Computed values

crystal	space group	case	method	remark	energy of formation [eV/atom]
NbPd2	Immm, #71	-	SevenNet-l3i5 (machine-learned potential)	-	-0.42
YNi	P63/mmc	-	hybrid DFT (HSE06)	-	-0.36
CsKNbVN4	F-43m	1 + 1 superlattice	SevenNet-0 (machine-learned potential)	-	-0.79
TaFe4Zn	F-43m, #216	-	DFT (r2SCAN)	doubtful	0.01